rev-vdW-DF2 gives Sn2MgGeO4 [#8] an electron effective mass m* of 0.45 m_0. PBEsol gives BaGe6N8 [#44] an electron effective mass m* of 0.77 m_0. PBEsol gives vacancy-ordered double perovskite SnK2Br6 [#225] (biaxially strained by -1.6% in the (001) plane) an electron effective mass m* of 0.27 m_0. PBEsol gives NbTaCs2O6 [#123] (remark: doubtful) an electron effective mass m* of 0.40 m_0. PBEsol gives Al3InN4 [#8] (uniaxially strained by +3% along [010], zero transverse strain) an electron effective mass m* of 0.22 m_0. LDA gives KAlMo2O8 [P-3m1] (+1.2% biaxial strain in the (0001) plane) (remark: doubtful) an electron effective mass m* of 3.69 m_0. PBEsol gives Al3BiLa2O9 [#65] an electron effective mass m* of 0.67 m_0. TPSS predicts that LuYSi2O7 [#5] (-0.8% uniaxial deformation along [001]) has an electron effective mass m* of 0.49 m_0.